BEEF-vdW gives platinum-site lead in Cu3Au-type PtCu3 (on 1 of 8 sublattice sites) a DOS within ~0.4 eV of E_F of 0.294 states/eV per atom.
LDA gives a neutral sulfur-on-phosphorus antisite defect in Sc4Sb2PS (space group P2/m, No. 10) (supercell size: 32 atoms) a DOS within ~0.4 eV of E_F of 0.402 states/eV per atom.
r²SCAN+D3(BJ) predicts that sulfur-site bromine (5-fold site) in Sc3S4 (space group P-1, No. 2) (on 1 of 16 sublattice sites) (remark: doubtful: it includes the strain energy of another functional's geometry) has a substitution energy E_sub of 1.40 eV.
r2SCAN gives the (001) surface of Nb2Mo (space group I4/mmm) (4.9 Å film) a mean nearest-neighbour distance of 2.693 angstrom, a geometric slab thickness excluding atomic radii of 2.846 angstrom and a minimum atomic pair distance r_min of 2.693 angstrom.
HISS predicts that germanium-site gallium (site 2 of 3) in Ge3Zr2TiO9 (space group P3, No. 143) (on 1 of 9 sublattice sites) has a computed maximum bandgap in the neighbourhood of the Fermi energy of 2.578 eV, a computed gap between the highest occupied and lowest unoccupied levels of 2.578 eV, a total spin magnetic moment of the cell of 1 μ_B and a largest local spin magnetic moment μ_spin of 0.228 μ_B.
r2SCAN gives a SmCoSb2(100) slab (space group P4/nmm, No. 129) (film 4.3 angstroms in thickness) a magnetic moment per atom of 1.83 μ_B/atom.
HSE06 gives SrY2Ni4Ga2 (space group C2/m, No. 12) (remark: doubtful: it includes the strain energy of another functional's geometry) a formation energy from the elements of -0.48 eV atom⁻¹.
HSE06 predicts that a RuCoCu2(110) slab (space group P4/mmm, No. 123) (film 3.5 angstroms in thickness) (remark: doubtful: it includes the strain energy of another functional's geometry) has a surface energy of 1.77 J m⁻².
HSE06 predicts that a film, in (100) orientation, of Fe7Ni3 (~13 Å slab cut parallel to {110} of the cubic parent structure, with Co occupying the outermost Fe sites) has a work function Φ of 4.26 eV.
GW (G0W0 from PBEsol) predicts that Ag3AsS4 (space group Pmn21) (remark: doubtful) has a computed maximum bandgap in the neighbourhood of the Fermi energy of 0.959 eV.
HSEsol gives an InAl3N2P2(11-20) slab (space group P3m1, No. 156) (film 3.5 angstroms in thickness) an IP of 6.20 eV.
r2SCAN gives a neutral phosphorus-on-indium antisite defect (site 1 of 2) in InGaP2 (space group P-4m2, No. 115) (relative to the pure elements, supercell of 32 atoms) (remark: doubtful: the cell, or its vacuum, may be too small for this result) an E_f of 2.47 eV.